DFT results

[PBEsol] Cd5Hg2S7 in R3m: density = 5.632 g/cm^3, average nearest-neighbor distance ⟨d_NN⟩ = 2.530 Å, unit-cell edge length a = 4.138 Å, unit cell dimension c = 70.83 Å, average Hg-site bond length (4 nearest neighbors) = 2.543 Å